First-principles data

[r²SCAN] Li2YScPd2Sn2 (P-4m2): electron DOS mass mde = 1.1 m_0, Nc at room temperature = 3e+19 cm⁻³, gap to the next-higher conduction band = 0.00 eV, hole mass = 0.31 m_0, DOS effective mass m*_DOS (holes) = 1.5 m_0, effective valence band density of states (300 K) = 4.6e+19 cm⁻³
[r2SCAN with spin–orbit coupling] LiHgVO4 (P-42_1m): magnitude of the valence-band spin splitting = 22 meV, energy separation of the spin-split conduction bands = 0.00 meV, CB spin-splitting coefficient α = 0.06 eV Å
[r2SCAN+U] Fr2MnF4 (I4/mmm): mean local plus induced spin moment per Mn atom = 5 μB
[r2SCAN+rVV10] RbK2BiBr6 (R3): mh (∥ ab) = 22 m_0, mh* along c = 19 m_0
[r2SCAN+rVV10] La5BiS4 (C2/m): density of states at the Fermi level = 0.53 per eV per atom
[r²SCAN] Ti4GeN2 (Cmcm): interband ε2 at 0.5 eV = 54, interband ε2 at 0.75 eV = 55, interband ε2 at 1 eV = 46, interband ε2 at 1.25 eV = 33, interband ε2 at 1.5 eV = 24, interband ε2 at 2 eV = 18
[r²SCAN] Ca4Au3Sn (Pmm2): volume = 26.2 Å³/atom
[r²SCAN] Sc2Pt3Cu2 (C2/m): density of states at the Fermi level = 0.42 per eV per atom
[r²SCAN] Ba7PdAu4 (Cm): density of states at the Fermi level = 0.65 per eV per atom
[r²SCAN] Ca2Au3Al4Si (P-4m2): avg. Bader charge (Ca) = 1.42 e, avg. Bader charge (Au) = -2.66 e, avg. Bader charge (Al) = 1.62 e, avg. Bader charge (Si) = -1.35 e
[r2SCAN+rVV10] V2OF8 (P2/c): E_above_hull = 18 meV atom⁻¹, E_coh per atom = 4.71 eV atom⁻¹, crystallographic density Dx = 3.18 g/cm^3
[r²SCAN] MoCo2Ir (Amm2): first-neighbor distance r(Mo–Co) = 2.57 Å, smallest iridium–iridium separation d_min = 2.58 Å, first-neighbor distance r(Co–Ir) = 2.59 Å
[r²SCAN] Sr2CmOsO6 (P2_1/c): avg. Bader charge (Sr) = 1.62 e, Bader partial charge averaged over Cm sites = 2.06 e, avg. Bader charge (Os) = 2.32 e, avg. Bader charge (O) = -1.27 e
[r²SCAN] Ba2Pt4Sn3Ge (P-4m2): crystallographic density Dx = 10.5 g/cm^3
[r²SCAN] Hf4InAlN2 (P-6m2): reflection dip wavelength λ_dip = 560 nm, reflectivity at the dip wavelength = 47 %
[r2SCAN+U+rVV10] NiVBr6 (P-31m): effective valence band density of states (300 K) = 8.3e+19 cm⁻³, separation of the two highest valence bands in the VBM spin channel = 0.00 eV, separation of the valence-band edges of the two spin channels = 0.03 eV